First-principles data

r2SCAN+U predicts that cubic MoLiCs₂F₆ (Fm-3m, #225) has a formation energy from the elements of -3.01 eV/atom.
r2SCAN+rVV10 gives triclinic C₁₃H₁₄N₂O₃ (P-1, #2) a formation energy from the elements of -0.20 eV/atom.
r²SCAN gives cubic ReMgPb₂O₆ (Fm-3m, #225) an incompressibility of 146 GPa.
r²SCAN gives hexagonal RuNbGe (P-62m, #189) a distance between the nearest ruthenium and germanium atoms of 2.49 Å and a distance between the nearest niobium and germanium atoms of 2.72 Å.
r2SCAN+U predicts that trigonal MoSrLiF₆ (P312, #149) has a saturation magnetisation μ_0M_s of 0.27 T.
r2SCAN+rVV10 gives monoclinic TmEr₂Tl₃S₆ (C2/m, #12) a formation energy from the elements of -1.74 eV/atom.
r²SCAN gives tetragonal AlVZr₂ (P4/mmm, #123) an ε″ (interband, 0.5 eV) of 43, an ε″ (interband, 0.75 eV) of 32, an ε″ (interband, 1 eV) of 25, an ε″ (interband, 1.25 eV) of 23, an ε″ (interband, 1.5 eV) of 25 and an ε″ (interband, 2 eV) of 25.
r2SCAN+rVV10 gives triclinic C₁₇H₁₄ClIO₂S (P-1, #2) an average QTAIM charge of C of 0.03 e, an average QTAIM charge of H of 0.06 e, an average QTAIM charge of O of -1.25 e, an average QTAIM charge of S of 1.34 e, an average QTAIM charge of I of 0.14 e and an average QTAIM charge of Cl of -0.26 e.